Computed values

At the PBEsol (partly with r2SCAN force constants) + T-matrix and Boltzmann transport level, a Li_Si center in zinc blende SiC (neutral, 3 unpaired electrons, 1e20 defects/cm³) (remark: the same calculation in r2SCAN missed its lab check; leaves out scattering by the defect's spin or reorientation; may not be converged in the phonon mesh; the change in the bonds probably reaches beyond the atoms calculated; from a small supercell, whose images affect the defect strongly) shows a phonon thermal conductivity degradation (T = 300 K) of 56 % and a thermal resistivity increment ΔW (300 K) of 2.6 m K/kW.